DFT results

| Formula | Space group | System | Theory | Calculated bandgap energy [eV] | experiment |
|---|---|---|---|---|---|
| Ca2SF2 | I4/mmm | - | r²SCAN+D4 | 3.75 | - |
| BeCd3Se2Te2 | Pmm2 | - | TM | 0.91 | - |
| chi-Co₃W | - | +1.5% equibiaxial strain in (101̄0) | PBEsol | 0.00 | - |
| Ga₆P₄AsSb | P3m1, #156 | - | HISS | 0.61 | - |
| TlClBr₂ | P1, #1 | - | HSE06+D3(BJ) | 2.65 | - |
| ordered Ge₀.₆₂₅Si₀.₃₇₅ | R3m, #160 | - | HSE06 | 1.04 | - |
| NiYC₂ | Amm2, #38 | - | HSE06 | 0.00 | - |
| InV₂ | I4/mmm, #139 | -3% (001) biaxial strain, out-of-plane dimension fixed | HSE06 | 0.00 | - |
| In4PAsSb2 | Amm2 | - | r²SCAN | 0.00 | - |
| half-Heusler PtHfGe | F4̄3m, #216 | external pressure of 15 GPa | ωB97X | 5.70 | - |
| ZnCaBa | I4mm, #107 | - | r²SCAN | 0.00 | - |
| zinc-blende gallium nitride | F4̄3m, #216 | +1% equibiaxial strain in (110) | HSE06 | 2.83 | unstrained GaN (zincblende, F-43m): band gap 3.23 eV (298 K) |
| ZnMo₄SiC₂ | P6̄m2, #187 | same cell size and shape as Mo₄ZnGaC₂ | HSE06 | 0.00 | - |
| MoZr₂ | C2/m, #12 | same cell size and shape as Ti₂Mo | vdW-DF-cx | 0.00 | - |
| CaSrNI | P3̄m1, #164 | - | r²SCAN | 2.43 | - |
| ZrRh2Ag | P4/mmm | - | HSE12s | 0.00 | - |
| Al₂GaInN₄ | P4̄2m, #111 | - | HSE06 | 3.13 | - |
| Ir₅Cr | P6̄2m, #189 | - | optB88-vdW | 0.00 | - |
| Ti₃S₂Se₄ | P3̄m1, #164 | - | r²SCAN+D3(BJ) | 0.00 | - |
| AlZnNi | Pmmm, #47 | - | HSE06 | 0.00 | - |
| CuKSe | Cmcm, #63 | - | HSE06 | 2.72 | - |
| AgBSe2 | Cc | - | HSE06 | 1.85 | - |
| HfSSe | P3m1, #156 | -4.5% equibiaxial strain in (0001) | evGW@r²SCAN | 0.98 | - |
| W₂NiCoP₄ | P3̄m1, #164 | - | HISS+SOC | 0.00 | - |